Simulation summary

Crystal, Space group, Functional, D(E) averaged from about 0.4 eV below to about 0.4 eV above E_F [states/eV per atom]
γ-Ti3O5, "C2/c, monoclinic", r²SCAN-L, 0.740